Calculated properties

Task: estimate the r2SCAN+rVV10 result for the reaction O-H* + SiMe3(NMe2) → O-SiMe3* + HNMe2 (first ligand exchange) on Si(111), with one OH on each top Si atom (surface cell area 1.15 nm²) (remark: not checked against measurements).
Answer: adsorption energy before reaction (negative if bound) -0.75 eV, energy change on going from the separated reactants to the separated products -0.86 eV, ΔE_rxn from the separated reactants to the adsorbed products, prior to desorption -1.27 eV and desorption energy of the gaseous product 0.41 eV